Calculated properties

unsupported 4-cation-layer (011) slab cleaved from ferroelectric o-Hf<sub>0.5</sub>Zr<sub>0.5</sub>O<sub>2</sub> (Pca21), polar axis: c, ordering: alternate Hf and Zr planes, cell area: 37 Å², adsorbed per face: 3 H<sub>2</sub>O/cell, positive-to-negative face transfer: 1 H⁺/cell
functional: r2SCAN+rVV10
remark: not checked against measurements; the bare film is only metastable; some molecules are loosely bound and turn easily; sensitive to the arrangement of H
ionization potential change ΔI compared with the bare slab (bulk valence band top to vacuum level, both faces averaged): 0.24 eV